In4AsP3 [P-43m], In vacancy, in the growth that favours it most by r2SCAN+rVV10 with HSE06 band edges => formation energy in the +3 charge state with the Fermi level at the valence band maximum 1.85 eV, formation energy in the +2 charge state with the Fermi level at the valence band maximum 2.16 eV, formation energy in the +1 charge state with the Fermi level at the valence band maximum 2.10 eV, formation energy in the 0 charge state with the Fermi level at the valence band maximum 3.03 eV, formation energy in the -2 charge state with the Fermi level at the valence band maximum 4.66 eV, formation energy in the -3 charge state with the Fermi level at the valence band maximum 5.52 eV